| compound | symmetry | method | result |
|---|---|---|---|
| C9H6O7Sr | P-1 | r²SCAN+rVV10 shifted to the HSE06 gap | direct-transition absorption onset at α = 1 × 10⁴ cm⁻¹ 4.31 eV; calculated blueshift of the absorption onset from the bandgap 0.01 eV; direct-transition absorption onset at α = 10 × 10⁴ cm⁻¹ 4.39 eV; direct optical absorption coefficient α at λ = 589 nm 0.00 per μm; ideal solar cell efficiency for a 0.5 μm thick absorber with direct absorption only 0.0 % |
| U3Si2 | P4/mbm | r²SCAN | average volume per atom 21.9 Å³ per atom |
| Ag2Pt3Pd3 | C2/m | r²SCAN | imaginary part of the interband dielectric function at 3 eV 11; imaginary part of the interband dielectric function at 5 eV 4.8 |
| SnTe2 | P63mc | r²SCAN+rVV10 | nearest-neighbour bond length d(Sn–Te) 2.96 angstrom |